First-principles data

a single Ir adatom at a B step (with a triangular microfacet), with Ru in every second site of its edge, of Ir(111) / r²SCAN+rVV10 (remark: the slab's magnetism may be an artefact; the added element's arrangement is assumed) / energy change on moving from the terrace to the foot of the step: -1.124 eV